{"compound": "Ge5SSe2Te2", "space_group": "No. 8", "method": "PBEsol", "average volume per atom [Å³ per atom]": 23}